{"compound": "Si(100)-(2×1):H with one H bonded to each Si of every dimer", "system": "band of the bend of SiH bonded to three Si (8 modes per cell) at the reacting site before the step Si-H* + SiCl4 → Si-SiCl3* + HCl, cell area 1.2 nm²", "method": "r2SCAN+rVV10", "harmonic frequency ω of the band's lowest-frequency mode [1/cm]": 609, "max. harmonic freq. in the band [1/cm]": 626}